First-principles data

r2SCAN predicts that tetragonal K3GeF7 (P4/mbm, no. 127) has a calculated minimum direct energy gap of 5.85 eV. HSE06 predicts that monoclinic EuSc3(BO3)4 (C2/c, no. 15) has a calculated minimum direct energy gap of 2.52 eV. HSE06 gives cubic LiGdAuAl intermetallic (F-43m, no. 216) a calculated minimum direct energy gap of 0.74 eV and a calculated E_g (with SOC) of 0.47 eV. r2SCAN+rVV10 predicts that orthorhombic NbAsPCl13 (Cmc21, no. 36) has a calculated minimum direct energy gap of 2.63 eV. HSE06 predicts that triclinic (H3O)C2O2Cl3·5H2O (P-1, no. 2) has a calculated minimum direct energy gap of 6.31 eV and a calculated E_g (with SOC) of 6.31 eV. HSE06 gives monoclinic Cu2MnGeTe2S2 (C2, no. 5) a calculated minimum direct energy gap of 1.29 eV and a calculated E_g (with SOC) of 1.24 eV. HSE06 predicts that In2CrVO6 (R3) has a calculated minimum direct energy gap of 2.78 eV. r2SCAN+rVV10 gives monoclinic Ba2Ag2TeSe2 (C2/m, no. 12) a calculated minimum direct energy gap of 1.25 eV and a calculated E_g (with SOC) of 1.15 eV. HSE06 gives triclinic C32H40Cl4N2Pd (P-1, no. 2) a calculated minimum direct energy gap of 3.56 eV and a calculated E_g (with SOC) of 3.49 eV. HSE06 predicts that tetragonal francium niobium fluoride (Fr3NbF8) (I-42m, no. 121) has a calculated minimum direct energy gap of 6.12 eV, a calculated E_g (with SOC) of 6.01 eV and a calculated lowest direct bandgap including spin-orbit interaction of 6.01 eV. r2SCAN+rVV10 gives rhombohedral SnSbAsSe (R3m, no. 160) a calculated minimum direct energy gap of 1.64 eV and a calculated E_g (with SOC) of 0.94 eV. r2SCAN predicts that Gd3O4Cl (Cmcm) has a calculated minimum direct energy gap of 4.43 eV. HSE06 gives CsTbBeSe3 (Cmcm) (remark: 4f levels left out) a calculated minimum direct energy gap of 2.96 eV. r2SCAN predicts that tetragonal EuCm(PO4)2 (I-4m2, no. 119) has a calculated minimum direct energy gap of 0.36 eV. HSE06 predicts that tetragonal chromium rhodium tantalum oxide (CrRhTaO6) (P42nm, no. 102) has a calculated minimum direct energy gap of 0.75 eV. HSE06 predicts that tetragonal AgSbF6 (P42/mcm, no. 132) has a calculated minimum direct energy gap of 3.91 eV, a calculated E_g (with SOC) of 3.60 eV and a calculated lowest direct bandgap including spin-orbit interaction of 3.72 eV.